First-principles data

Task: estimate the SevenNet-0 (machine-learned potential) result for a neutral Cl vacancy defect in Cs2PbPdCl6 (Fm-3m) (40-atom cell, from the pure elements).
Answer: formation energy 0.91 eV